According to HSE06, the (N(Si)–Ge(Si)) defect complex in diamond cubic silicon (charge 0, spin 1/2, about C3v symmetry, nucleus: N with 3 Si at 1.84 Å, part of the defect, 3.09 Å from the atom with the most spin) (remark: sensitive to the k-mesh) has a ¹⁴N principal hyperfine coupling constant (smallest in magnitude) of 35.1 MHz, an intermediate-magnitude principal value of the ¹⁴N hyperfine tensor of 35.1 MHz, a ¹⁴N HFC tensor principal value of greatest magnitude of 42.1 MHz and a part of the ¹⁴N hyperfine constant a_iso due to core-electron spin polarization of -1.66 MHz. According to r2SCAN+rVV10, monoclinic (P21/c) ZrO2 with Sr on 3.12% of the cation sites and compensating vacancies on 1.56% of the O sites (clamped to the polar phase's (111) plane at +3% biaxial strain, in its own lowest orientation, one quasi-random Zr31SrO63 cell) (remark: not checked against measurements) has an energy relative to the polar orthorhombic Pca2_1 film of -36.7 meV per formula unit. At the r2SCAN-D4/SMD//B3LYP-D4 level, F⁻ attack on a Si(NH2)3-N(CH3)SiH3 cluster representing SiCN with Si–N bond rupture in aqueous medium (3 further explicit waters, etchant at 1 mol/L, associative path) (remark: this method missed its lab check) shows a G_rel of the reactant complex (RC) at 25 °C, with the infinitely separated reactants set to zero of 24.3 kJ mol⁻¹, a Gibbs free energy of the first transition state (Si-F bond formation) relative to the separated reactants at 25 °C of 65.0 kJ mol⁻¹, a G(first intermediate, adduct) − G(separated reactants) at 25 °C of 42.4 kJ mol⁻¹, a ΔG of TS2 vs. separated reactants (H transfer, 25 °C) of 60.0 kJ mol⁻¹, a G(INT2, adduct) − G(separated reactants) at 25 °C of 57.7 kJ mol⁻¹ and a ΔG(separated reactants → Si-N cleavage TS3) at 25 °C of 59.5 kJ mol⁻¹. At the ωB97M(2)//PBE0-D3(BJ) level, the gas-phase reaction Ti(OtBu)4 + H2 → TiH(OtBu)3 + tBuOH (remark: not checked against measurements) shows an enthalpy of activation, ΔH‡, at T = 298 K for a single step, with separated reactants as the zero of enthalpy of 151.2 kJ mol⁻¹.